DFT (r2SCAN) predicts that orthorhombic CuSr2Ba (Pnna, #52) has an electrons per atom (filled shells, Ba 5p) of 6.0, a band centre from the Fermi level (filled shells, Ba 5p) of -14.56 eV, an electrons per atom (filled shells, Cu 3d) of 9.9 and a band centre from the Fermi level (filled shells, Cu 3d) of -3.05 eV.
DFT (r2SCAN) gives Ca2Rh5InB2 (P4/mbm) a mean interband ε2 from 800 to 2500 nm of 29.
hybrid DFT (HSE06) gives monoclinic V4TiFeO12 (C2, #5) a calculated band gap of 1.65 eV.
DFT (r2SCAN) gives trigonal Ba3O2S (P-3m1, #164) a volume of 24.7 Å³ per atom.